Calculated properties

α-MoB2 in P6/mmm, hexagonal, carbon dopant on a boron site, 1 in 16 / DFT-r2SCAN / substitutional energy: 1.94 eV
Ti2CoIrGe2 in Pmc21, orthorhombic / DFT-PBEsol / heat of formation: -0.72 eV/atom
FePt2Ni5 in Cmmm, orthorhombic, neutral nickel-site vacancy (site 2 of 3), 32-atom cell / DFT-PBEsol / N(E) within ~0.4 eV of EF: 1.281 states/eV per atom / DOS spin polarization near EF: -38.59 % / net spin magnetic moment per cell: 25.87 μB / maximum site-projected spin moment: 2.966 μB
ordered ZnS0.8Te0.2 in I-4, tetragonal / Stillinger-Weber (force field) (remark: without LO-TO splitting) / maximum zone-center phonon frequency (no LO-TO splitting): 453 1/cm